Relaxed structures from a DFT study of W on C's site at the 30° Shockley partial in C (Fd-3m)

They can include metastable forms and reference structures, such as a clean host or a free molecule. Learned potentials proposed many of the starting structures, and made any amorphous part.

The defect in the dipole's cell (C575W, net moment 2 μB), relaxed in r2SCAN:
576
Lattice="13.4648 -12.3769 0.6472 12.7765 12.3769 -0.4994 0 0 10.0687" pbc="T T T"
C 7.859 4.347 -0.154
C 7.858 5.905 -0.167
C 10.812 3.851 -0.053
C 16.612 4.394 -0.073
C 12.254 5.91 -0.052
C 16.606 5.921 -0.087
C 9.328 6.424 -0.106
C 18.053 6.436 -0.134
C 9.341 7.977 -0.09
C 9.402 1.781 -0.019
C 13.768 1.803 0.02
C 10.846 2.309 -0.012
C 15.201 2.327 -0.002
C 15.174 3.866 -0.039
C 12.264 4.368 -0.041
C 13.708 6.424 -0.049
C 13.717 7.963 -0.037
C 10.816 8.485 -0.044
C 15.168 8.474 -0.046
C 10.856 10.03 0.002
C 15.192 10.011 -0.011
C 12.33 10.546 0.027
C 8.116 -0.293 0.135
C 12.393 -0.261 0.092
C 16.674 -0.246 0.124
C 9.507 0.236 0.08
C 13.822 0.258 0.078
C 8.142 -1.853 0.206
C 16.823 -1.803 0.202
C 17.98 0.364 0.192
C 18.372 -4.398 0.332
C 6.735 -3.939 0.308
C 6.734 -2.454 0.301
C 5.279 -4.426 0.37
C 19.865 -3.904 0.429
C 19.839 -2.379 0.417
C 3.851 -1.859 0.465
C 21.376 -1.803 0.604
C 3.885 -0.282 0.557
C 2.505 0.25 0.619
C 2.629 1.813 0.739
C 25.879 -0.263 0.752
C 21.492 -0.232 0.842
C 24.459 0.267 0.782
C 4.13 2.313 0.805
C 4.16 3.857 0.867
C 21.661 2.388 0.973
C 21.679 3.913 0.994
C 5.643 4.349 0.985
C 20.216 1.905 1.108
C 8.608 3.837 1.145
C 18.781 4.415 1.103
C 18.78 5.935 1.099
C 7.126 6.421 1.064
C 6.025 -0.437 1.2
C 7.183 1.742 1.158
C 8.639 2.291 1.192
C 17.342 2.383 1.233
C 12.999 3.856 1.229
C 17.334 3.902 1.185
C 10.07 4.362 1.183
C 14.443 4.375 1.219
C 10.062 5.909 1.172
C 14.434 5.912 1.206
C 11.525 6.424 1.201
C 15.881 6.429 1.185
C 11.538 7.968 1.216
C 15.886 7.959 1.192
C 13 8.48 1.232
C 11.654 0.252 1.342
C 11.59 1.795 1.273
C 15.922 1.821 1.27
C 13.03 2.315 1.266
C 13.036 10.023 1.272
C 14.493 10.538 1.274
C 11.75 -10.54 1.369
C 13.207 -10.028 1.377
C 13.239 -8.485 1.424
C 14.701 -7.977 1.445
C 13.23 -3.862 1.448
C 13.193 -2.321 1.419
C 10.287 -1.815 1.421
C 14.63 -1.804 1.419
C 10.225 -0.272 1.365
C 14.543 -0.256 1.365
C 18.831 -0.218 1.387
C 7.346 0.201 1.353
C 15.946 0.264 1.351
C 10.349 -7.958 1.459
C 10.352 -6.425 1.474
C 14.71 -6.434 1.468
C 11.799 -5.913 1.458
C 16.173 -5.928 1.504
C 11.786 -4.376 1.453
C 16.161 -4.381 1.5
C 8.886 -3.88 1.493
C 17.623 -3.868 1.546
C 8.86 -2.344 1.464
C 17.582 -2.319 1.508
C 6.008 -1.908 1.547
C 20.181 0.432 1.467
C 19.117 -6.468 1.632
C 7.454 -5.933 1.552
C 7.449 -4.414 1.551
C 19.04 -1.793 1.551
C 20.6 -4.405 1.712
C 4.555 -3.913 1.653
C 4.572 -2.391 1.668
C 22.08 -3.884 1.806
C 4.738 0.212 1.792
C 22.113 -2.333 1.859
C 23.613 -1.824 1.914
C 1.785 -0.271 1.857
C 0.368 0.259 1.889
C 23.735 -0.257 2.02
C 22.35 0.278 2.081
C 4.865 1.762 2.059
C 22.387 1.856 2.174
C 6.386 2.243 2.307
C 6.385 3.816 2.293
C 19.498 3.944 2.344
C 20.957 4.429 2.279
C 19.494 2.457 2.356
C 7.86 4.345 2.366
C 16.612 4.4 2.449
C 7.859 5.904 2.352
C 16.605 5.926 2.433
C 9.329 6.424 2.413
C 18.053 6.439 2.383
C 9.342 7.977 2.429
C 9.393 1.779 2.501
C 13.766 1.803 2.542
C 18.081 1.863 2.475
C 10.843 2.307 2.508
C 15.199 2.328 2.52
C 10.81 3.849 2.466
C 15.173 3.869 2.481
C 12.264 4.368 2.477
C 12.254 5.91 2.465
C 13.709 6.425 2.468
C 13.719 7.965 2.48
C 10.816 8.485 2.475
C 15.173 8.477 2.47
C 10.855 10.029 2.52
C 15.205 10.017 2.503
C 12.327 10.545 2.545
C 13.915 -10.55 2.622
C 12.394 -0.261 2.616
C 16.707 -0.245 2.623
C 9.467 0.238 2.611
C 13.817 0.257 2.603
C 18.102 0.288 2.587
C 11.048 -10.014 2.654
C 15.387 -10.037 2.651
C 11.07 -8.474 2.696
C 15.424 -8.495 2.705
C 12.521 -7.966 2.692
C 12.527 -6.426 2.712
C 9.627 -5.915 2.746
C 13.981 -5.916 2.721
C 9.616 -4.385 2.74
C 13.968 -4.375 2.717
C 11.055 -3.864 2.711
C 15.42 -3.862 2.735
C 11.023 -2.325 2.683
C 15.381 -2.319 2.702
C 8.119 -1.834 2.728
C 12.456 -1.806 2.665
C 16.825 -1.795 2.717
C 8.024 -0.302 2.663
C 16.899 -7.993 2.758
C 8.182 -6.433 2.786
C 16.91 -6.442 2.781
C 18.378 -4.373 2.842
C 6.715 -3.895 2.829
C 6.701 -2.352 2.821
C 18.382 -5.935 2.852
C 5.275 -4.415 2.887
C 19.858 -3.85 2.913
C 19.855 -2.276 2.896
C 3.886 -1.857 2.979
C 21.397 -1.785 3.106
C 3.991 -0.302 3.061
C 2.554 0.246 3.117
C 20.265 0.431 3.197
C 2.642 1.81 3.249
C 25.874 -0.263 3.275
C 21.586 -0.223 3.299
C 24.457 0.267 3.306
C 4.135 2.307 3.316
C 4.165 3.857 3.381
C 20.254 1.913 3.523
C 21.68 2.402 3.469
C 21.688 3.922 3.504
C 5.645 4.351 3.499
C 18.782 4.429 3.626
C 18.778 5.943 3.622
C 7.122 6.436 3.572
C 7.161 1.734 3.685
C 8.632 2.285 3.712
C 17.365 2.353 3.734
C 8.604 3.833 3.663
C 12.999 3.857 3.747
C 17.343 3.892 3.695
C 10.069 4.36 3.701
C 14.443 4.376 3.737
C 10.062 5.908 3.688
C 14.433 5.913 3.724
C 11.526 6.423 3.718
C 15.879 6.431 3.703
C 11.539 7.967 3.732
C 15.884 7.959 3.712
C 13.002 8.48 3.748
C 18.966 -0.203 3.794
C 11.591 1.795 3.79
C 15.939 1.816 3.784
C 13.031 2.316 3.785
C 13.039 10.022 3.785
C 14.497 10.538 3.787
C 11.752 -10.54 3.887
C 13.209 -10.026 3.894
C 13.241 -8.483 3.94
C 13.198 -2.318 3.937
C 10.288 -1.815 3.934
C 14.638 -1.801 3.936
C 10.231 -0.271 3.875
C 14.567 -0.255 3.878
C 7.271 0.2 3.938
C 11.656 0.251 3.853
C 15.993 0.267 3.859
C 10.354 -7.952 3.974
C 14.703 -7.974 3.962
C 10.355 -6.422 3.99
C 14.713 -6.43 3.985
C 11.802 -5.91 3.975
C 16.177 -5.92 4.021
C 11.788 -4.373 3.97
C 16.169 -4.371 4.015
C 8.887 -3.879 4.005
C 13.233 -3.859 3.965
C 8.862 -2.344 3.976
C 17.605 -2.297 4.017
C 19.078 -1.747 4.042
C 19.118 -6.459 4.145
C 7.455 -5.929 4.061
C 7.45 -4.412 4.058
C 17.635 -3.85 4.059
C 20.595 -4.371 4.217
C 4.551 -3.915 4.176
C 4.562 -2.397 4.205
C 5.983 -1.904 4.158
C 22.078 -3.871 4.32
C 22.11 -2.319 4.374
C 23.608 -1.817 4.433
C 1.8 -0.272 4.361
C 4.659 0.219 4.375
C 0.385 0.259 4.392
C 5.97 -0.433 4.523
C 23.714 -0.25 4.545
C 22.286 0.298 4.589
C 4.844 1.773 4.588
C 22.371 1.863 4.685
C 6.378 2.255 4.827
C 19.534 2.385 4.837
C 6.382 3.821 4.809
C 19.518 3.919 4.845
C 20.963 4.429 4.791
C 7.859 4.348 4.879
C 7.858 5.908 4.863
C 16.606 5.923 4.946
C 9.329 6.426 4.927
C 18.052 6.442 4.899
C 9.342 7.979 4.942
C 9.401 1.78 5.016
C 18.117 1.847 4.972
C 10.846 2.309 5.024
C 15.208 2.325 5.034
C 10.812 3.851 4.983
C 15.177 3.866 4.995
C 12.264 4.369 4.995
C 16.615 4.395 4.959
C 12.254 5.91 4.983
C 13.708 6.425 4.986
C 13.717 7.964 4.998
C 10.818 8.485 4.989
C 15.168 8.475 4.989
C 10.861 10.028 5.033
C 15.193 10.012 5.023
C 13.924 -10.549 5.133
C 12.398 -0.261 5.131
C 16.771 -0.239 5.118
C 9.507 0.236 5.116
C 13.831 0.258 5.116
C 18.215 0.306 5.054
C 13.773 1.802 5.056
C 12.335 10.546 5.058
C 11.047 -10.014 5.169
C 15.393 -10.037 5.164
C 11.071 -8.472 5.212
C 15.427 -8.493 5.219
C 12.523 -7.964 5.209
C 12.53 -6.424 5.228
C 13.984 -5.913 5.237
C 13.973 -4.371 5.233
C 11.056 -3.861 5.229
C 11.023 -2.323 5.2
C 15.395 -2.311 5.216
C 8.141 -1.852 5.24
C 12.459 -1.804 5.182
C 16.848 -1.784 5.227
C 8.115 -0.293 5.17
C 16.901 -7.992 5.273
C 8.183 -6.426 5.301
C 16.912 -6.439 5.296
C 9.628 -5.911 5.262
C 9.616 -4.381 5.257
C 6.735 -3.937 5.342
C 15.428 -3.856 5.251
C 6.734 -2.452 5.335
C 18.384 -5.93 5.367
C 5.278 -4.422 5.404
C 18.382 -4.364 5.356
C 19.858 -3.836 5.426
C 19.858 -2.252 5.416
C 3.851 -1.858 5.499
C 21.386 -1.768 5.625
C 3.886 -0.282 5.591
C 2.506 0.251 5.652
C 25.896 -0.263 5.779
C 21.558 -0.206 5.83
C 24.491 0.268 5.804
C 2.631 1.814 5.772
C 4.13 2.314 5.838
C 4.161 3.859 5.9
C 21.686 2.411 5.988
C 21.693 3.929 6.021
C 5.644 4.352 6.016
C 20.241 1.953 6.064
C 18.785 4.433 6.129
C 18.78 5.944 6.131
C 7.125 6.431 6.082
C 6.025 -0.436 6.235
C 7.182 1.742 6.192
C 8.638 2.292 6.226
C 17.376 2.364 6.236
C 8.607 3.838 6.178
C 17.348 3.894 6.2
C 10.069 4.363 6.217
C 10.062 5.911 6.205
C 14.435 5.912 6.24
C 11.525 6.425 6.235
C 15.882 6.428 6.219
C 15.887 7.959 6.227
C 18.92 -0.177 6.348
C 11.592 1.795 6.308
C 15.953 1.817 6.294
C 13.034 2.314 6.3
C 13.001 3.856 6.264
C 14.446 4.374 6.253
C 11.537 7.969 6.25
C 13 8.481 6.267
C 13.037 10.024 6.306
C 14.493 10.539 6.309
C 11.767 -10.536 6.396
C 13.217 -10.024 6.407
C 10.227 -0.272 6.4
C 14.587 -0.254 6.386
C 7.346 0.202 6.387
C 11.657 0.252 6.376
C 16.024 0.271 6.368
C 20.275 0.484 6.365
C 13.245 -8.481 6.456
C 14.705 -7.973 6.478
C 10.359 -7.947 6.49
C 10.358 -6.418 6.506
C 14.715 -6.429 6.501
C 11.804 -5.907 6.491
C 16.179 -5.92 6.537
C 11.791 -4.371 6.486
C 16.171 -4.37 6.532
C 8.887 -3.878 6.527
C 13.237 -3.856 6.481
C 8.861 -2.343 6.499
C 13.205 -2.315 6.452
C 17.61 -2.293 6.537
C 10.288 -1.814 6.456
C 14.651 -1.797 6.451
C 7.457 -5.926 6.585
C 7.451 -4.41 6.585
C 17.636 -3.85 6.576
C 6.008 -1.908 6.582
C 19.064 -1.741 6.572
C 19.118 -6.461 6.661
C 20.6 -4.387 6.724
C 4.556 -3.913 6.688
C 4.572 -2.391 6.704
C 22.08 -3.875 6.832
C 4.737 0.213 6.827
C 22.114 -2.325 6.883
C 23.624 -1.822 6.943
C 1.787 -0.271 6.892
C 0.372 0.26 6.924
C 23.787 -0.257 7.035
C 22.435 0.282 7.059
C 4.865 1.763 7.093
C 22.429 1.877 7.186
C 6.385 2.244 7.34
C 19.512 2.488 7.339
C 6.385 3.818 7.325
C 20.967 4.441 7.308
C 19.507 3.961 7.364
C 7.859 4.348 7.396
C 7.858 5.908 7.381
C 9.328 6.426 7.445
C 18.055 6.438 7.418
C 9.393 1.78 7.535
C 18.104 1.879 7.485
C 10.844 2.307 7.541
C 15.211 2.324 7.547
C 10.81 3.85 7.499
C 15.179 3.865 7.511
C 12.264 4.368 7.511
C 16.619 4.391 7.475
C 12.254 5.91 7.5
C 16.608 5.921 7.464
C 13.709 6.425 7.503
C 9.34 7.98 7.461
C 13.719 7.965 7.515
C 10.815 8.487 7.509
C 15.173 8.476 7.505
C 15.205 10.017 7.539
C 12.405 -0.26 7.643
C 9.468 0.239 7.645
C 13.837 0.258 7.627
C 18.18 0.355 7.574
C 13.776 1.802 7.57
C 10.855 10.032 7.555
C 12.328 10.546 7.581
C 13.917 -10.55 7.656
C 11.07 -10.001 7.678
C 15.388 -10.037 7.685
C 11.082 -8.464 7.727
C 15.424 -8.495 7.738
C 12.528 -7.96 7.725
C 12.532 -6.421 7.745
C 13.973 -4.37 7.75
C 11.059 -3.861 7.745
C 11.027 -2.323 7.715
C 15.402 -2.31 7.736
C 12.462 -1.804 7.696
C 8.024 -0.301 7.697
C 16.779 -0.227 7.663
C 16.898 -7.994 7.791
C 8.187 -6.426 7.818
C 16.909 -6.445 7.814
C 9.632 -5.909 7.779
C 13.985 -5.913 7.754
C 9.619 -4.381 7.773
C 15.428 -3.859 7.768
C 8.119 -1.834 7.762
C 16.861 -1.784 7.756
C 20.497 0.576 7.836
C 18.381 -5.937 7.883
C 5.276 -4.416 7.923
C 18.377 -4.379 7.872
C 6.716 -3.896 7.864
C 19.868 -3.873 7.929
C 6.701 -2.352 7.856
C 19.855 -2.313 7.941
C 3.885 -1.858 8.014
C 21.406 -1.786 8.135
C 3.99 -0.302 8.096
C 2.553 0.245 8.153
C 25.877 -0.262 8.316
C 21.667 -0.202 8.254
C 24.463 0.27 8.341
C 2.641 1.809 8.285
C 4.134 2.306 8.351
C 4.163 3.855 8.415
C 20.319 1.942 8.452
C 21.715 2.435 8.491
C 21.703 3.939 8.536
C 5.644 4.349 8.533
C 7.124 6.429 8.606
C 7.161 1.735 8.719
C 8.631 2.286 8.745
C 8.604 3.835 8.696
C 17.344 3.888 8.728
C 10.068 4.361 8.734
C 18.785 4.416 8.659
C 10.061 5.909 8.722
C 18.781 5.936 8.659
C 15.881 6.427 8.736
C 15.885 7.956 8.745
C 11.593 1.795 8.822
C 15.939 1.817 8.814
C 13.034 2.315 8.815
C 17.361 2.357 8.765
C 13 3.856 8.779
C 14.445 4.374 8.769
C 14.434 5.911 8.757
C 11.525 6.423 8.752
C 11.537 7.968 8.767
C 13.001 8.48 8.783
C 13.037 10.023 8.821
C 14.496 10.538 8.823
C 11.753 -10.538 8.922
C 13.208 -10.026 8.931
C 10.233 -0.271 8.906
C 14.57 -0.254 8.902
C 11.66 0.252 8.883
C 15.995 0.27 8.887
C 13.24 -8.484 8.976
C 14.7 -7.977 8.997
C 10.363 -7.942 9.008
C 10.361 -6.416 9.024
C 14.709 -6.436 9.019
C 11.805 -5.907 9.009
C 11.79 -4.372 9.004
C 8.887 -3.88 9.039
C 13.235 -3.858 8.998
C 8.863 -2.344 9.01
C 13.201 -2.317 8.968
C 10.289 -1.815 8.966
C 14.643 -1.8 8.966
C 7.271 0.2 8.972
C 7.456 -5.932 9.096
C 16.169 -5.933 9.055
C 7.45 -4.414 9.093
C 16.158 -4.393 9.05
C 17.609 -3.888 9.097
C 17.593 -2.351 9.072
C 19.117 -6.464 9.179
C 4.551 -3.917 9.21
C 4.562 -2.399 9.24
C 19.075 -2.023 9.172
C 5.983 -1.905 9.193
W 19.484 -0.147 9.215
C 20.599 -4.392 9.255
C 22.076 -3.876 9.355
C 22.109 -2.319 9.41
C 1.796 -0.272 9.399
C 4.659 0.218 9.41
C 0.378 0.258 9.432
C 23.603 -1.816 9.471
C 5.97 -0.434 9.558
C 23.699 -0.248 9.587
C 22.263 0.311 9.621
C 4.843 1.772 9.622
C 22.358 1.866 9.725
C 6.381 3.82 9.844
C 20.961 4.416 9.828
C 6.378 2.255 9.861
C 19.511 2.328 9.907
C 19.517 3.888 9.883
C 18.049 1.863 10.055
C 13.918 -10.551 10.171
C 11.04 -10.015 10.208
C 15.389 -10.039 10.201
C 11.068 -8.473 10.249
C 12.521 -7.967 10.245
C 11.022 -2.324 10.233
C 12.456 -1.805 10.214
C 15.424 -8.498 10.254
C 16.897 -7.998 10.309
C 16.906 -6.451 10.332
C 8.179 -6.434 10.337
C 12.527 -6.427 10.264
C 9.627 -5.916 10.298
C 13.98 -5.918 10.273
C 9.614 -4.384 10.291
C 13.967 -4.377 10.268
C 11.054 -3.863 10.263
C 15.418 -3.868 10.286
C 15.381 -2.323 10.254
C 18.377 -5.946 10.406
